Computed values

compound & space group & case & theory & mean linear-response U [eV] & mean linear-response V (metal–ligand) [eV] & d character of the VBM (PBEsol+U+V) [%] \\
\hline
CoVO$_4$ & Cmcm, no. 63 & element: Co & PBEsol+U+V & 8.85 & 1.41 & 7 \\
KFeSi3O8 & P-1 & element: Fe & PBEsol+U+V & 6.43 & 1.72 & 6 \\
galaxite (manganese aluminate) & - & element: Mn & PBEsol+U+V & 6.84 & 1.10 & 23 \\
Al$_2$WO$_6$ & Pbcn, no. 60 & element: W & PBEsol+U+V & 3.91 & 0.91 & 1 \\